Simulation summary

| Crystal | Space group | Functional | Remark | Magnetic moment [μB per atom] |
|---|---|---|---|---|
| hexagonal Ga$_3$Ti$_5$O | P6$_3$/mcm | DFT-r2SCAN | the magnetic order is undecided | 0.00 |
| Cu2MgSnS4 | I-42m | DFT-r2SCAN | - | 0.00 |
| Ag6NiF12 | R-3 | DFT-r2SCAN | - | 0.11 |
| hexagonal Ir$_3$Zr$_5$H | P6$_3$/mcm | DFT-r2SCAN | - | 0.00 |
| Na2Sn(BO3)2 | R-3 | DFT-r2SCAN | - | 0.00 |
| tetragonal ZnNbTi$_2$ | I4/mmm | DFT-r2SCAN | the magnetic order is undecided | 0.17 |
| monoclinic GaScO$_3$ | C2/m | PBE0 | - | 0.00 |
| tetragonal Ga$_3$FeTc$_2$ | P4/mmm | DFT-r2SCAN | - | 0.00 |